DFT results

crystal, symmetry, method, result
ZnInGaTeSe₃, No. 1, r2SCAN+rVV10, hole mass (at 27° from c) 0.24 m_e; hole mass (at 24° from the normal to the ac plane) 1.3 m_e; hole mass (at 34° from the normal to the bc plane) 3.3 m_e
C₂₁H₁₅BiO₆, No. 146, r2SCAN+rVV10, hole mass (along c) 1.3 m_e